Task: estimate the r2SCAN result for interstitial C near the SiO2/4H-SiC interfaces on both polar faces (3.3 Å into the amorphous SiO2 from interface 1, the Si face, (0001), of 4H-SiC against SiO2, bonded to 1 O + 1 Si at charge +2, bonded to 1 O + 2 Si at charge -2) (remark: one site in one model; one charge is only metastable; includes a wider rearrangement of the stack; the same calculation in HSE06 missed its lab check).
Answer: transition level above valence band of 4H-SiC (+2/+1) -0.12 eV